DFT results

4H-SiC(10-10) surface, H-capped slab of thickness 5.4 Å | MACE-MPA-0 (machine-learned potential) | surface energy relative to the bulk and H2 molecules: -0.429 J/m²